{"formula": "clean Si(100)-p(2×2) surface with asymmetric dimers", "case": "surface Si atom (bonded to 3 Si, and to N of the adsorbate; 0.4 Å below the adsorbate-free surface's top heavy atom) beside intact adsorbed aniline, coverage 0.85 per nm²", "xc": "r2SCAN ΔSCF on r2SCAN+rVV10 geometries", "Si 2p3/2 core ionization energy (relative to the vacuum level of the surface with no adsorbate, calibrated using one experimental peak) [eV]": 105.11, "Si 2p3/2 core-level shift with respect to the substrate line [eV]": 0.86, "Si 2p3/2 BE shift from the substrate line (initial-state part only) [eV]": 0.84, "ΔBE_final(Si 2p3/2) vs. substrate peak [eV]": 0.02}